DFT results

[N12] Cd2Zn3S4Se (space group #119), (1 0 0) slab, d_slab = 7.9 Å: electron affinity = 3.65 eV